Simulation summary

Crystal, Method, Remark, Result
Fm-3m CaF2(110) on Pnma GdScO3(100), r2SCAN+rVV10 with HSE06 band edges, 4f levels left out, Ev(CaF2) - Ev(GdScO3) -3.24 eV; Ec(CaF2) - Ec(GdScO3) -0.0285 eV
Au(111) [Fm-3m]/Ba3As2O8(0001) [R-3m] interface, r2SCAN+rVV10, -, d_min (film–substrate) 3.17 Å; interface dipole potential 1.62 eV